Calculated properties

crystal	space group	system	method	result	experimental value
Sr3WO6	Fm-3m	-	r²SCAN	calculated density 5.87 g/cc; energy above the convex hull of competing phases 145 meV per atom; cohesive energy of the solid 5.89 eV per atom	-
beta-platinum(IV) oxide	-	-	r²SCAN	calculated density 11.73 g/cc; energy above the convex hull of competing phases -171 meV per atom; cohesive energy of the solid 4.41 eV per atom	PtO2 (P-3m1): density = 10.2 g/cm³
Au₄LiNa₂	No. 166	-	r²SCAN	calculated density 9.91 g/cc; energy above the convex hull of competing phases 88 meV per atom; cohesive energy of the solid 2.83 eV per atom; density of states at the Fermi level 0.13 per eV per atom	-
strontium metavanadate	No. 62	-	r²SCAN+U	calculated density 4.22 g/cc; energy above the convex hull of competing phases -5 meV per atom	-
SrGe₂O₅	No. 55	-	r²SCAN	calculated density 5.60 g/cc; energy above the convex hull of competing phases 42 meV per atom; cohesive energy of the solid 5.19 eV per atom	-
LaSbTe	No. 129	-	r²SCAN+rVV10	calculated density 6.91 g/cc; energy above the convex hull of competing phases 6 meV per atom; cohesive energy of the solid 4.64 eV per atom; density of states at the Fermi level 0.22 per eV per atom	-
vanadium aluminium carbide MAX phase	No. 194	-	r²SCAN	calculated density 4.95 g/cc; energy above the convex hull of competing phases -41 meV per atom; cohesive energy of the solid 5.72 eV per atom; density of states at the Fermi level 0.59 per eV per atom	density = 4.82 g/cm³ (211 MAX phase, theoretical density from lattice parameters)
Na2MnS2	Ibam	-	r²SCAN+rVV10	calculated density 2.64 g/cc; energy above the convex hull of competing phases -13 meV per atom; cohesive energy of the solid 3.64 eV per atom	-
Al₅Ta	No. 129	-	rev-vdW-DF2	calculated density 5.43 g/cc; energy above the convex hull of competing phases 40 meV per atom; density of states at the Fermi level 0.29 per eV per atom	-
RbGe3As3	Pnma	-	r²SCAN	calculated density 4.52 g/cc; energy above the convex hull of competing phases -9 meV per atom; cohesive energy of the solid 3.26 eV per atom	-
HgNa₂F₆	No. 14	spin-paired calculation	r²SCAN	calculated density 4.71 g/cc; cohesive energy of the solid 2.76 eV per atom	-
GaPtSr₂	No. 38	-	vdW-DF-cx	calculated density 6.53 g/cc; energy above the convex hull of competing phases 18 meV per atom; density of states at the Fermi level 0.64 per eV per atom	-
CuNd₃O	No. 63	-	r²SCAN	calculated density 7.47 g/cc; energy above the convex hull of competing phases 21 meV per atom; density of states at the Fermi level 0.72 per eV per atom	-
Sn₄SiS₆	No. 9	-	r²SCAN+rVV10	calculated density 4.05 g/cc; cohesive energy of the solid 3.89 eV per atom	-
NbTcAl	P4/nmm	-	r²SCAN	calculated density 7.80 g/cc; energy above the convex hull of competing phases -18 meV per atom; cohesive energy of the solid 5.90 eV per atom; density of states at the Fermi level 0.40 per eV per atom	-
Sn₄Pt	No. 68	-	GGA-PBEsol	calculated density 9.48 g/cc; energy above the convex hull of competing phases -34 meV per atom; density of states at the Fermi level 0.31 per eV per atom	-
Ti3SiO8	P-43m	-	r²SCAN	calculated density 4.59 g/cc; energy above the convex hull of competing phases 166 meV per atom; cohesive energy of the solid 6.54 eV per atom	-
Cu2MgSiTeS3	Cm	-	r²SCAN	calculated density 4.08 g/cc; energy above the convex hull of competing phases 71 meV per atom; cohesive energy of the solid 3.84 eV per atom	-
Al₃Ag₂La	No. 191	-	r²SCAN	calculated density 6.06 g/cc; energy above the convex hull of competing phases -13 meV per atom; density of states at the Fermi level 0.29 per eV per atom	-
La3Ir3Si2	Pnma	-	r²SCAN	calculated density 10.05 g/cc; energy above the convex hull of competing phases 16 meV per atom; cohesive energy of the solid 6.32 eV per atom; density of states at the Fermi level 0.64 per eV per atom	-
SmNaS₂	No. 166	-	HSEsol	calculated density 4.26 g/cc; energy above the convex hull of competing phases -88 meV per atom	-
GaFe₈	No. 139	-	r²SCAN	calculated density 7.96 g/cc; energy above the convex hull of competing phases 18 meV per atom; cohesive energy of the solid 4.50 eV per atom; density of states at the Fermi level 0.54 per eV per atom	-
GaSiO₃	No. 88	spin-paired calculation	r²SCAN	calculated density 3.08 g/cc; cohesive energy of the solid 5.59 eV per atom	-
ZnPtBa₂	No. 160	-	optB86b-vdW	calculated density 6.18 g/cc; energy above the convex hull of competing phases -11 meV per atom; density of states at the Fermi level 0.58 per eV per atom	-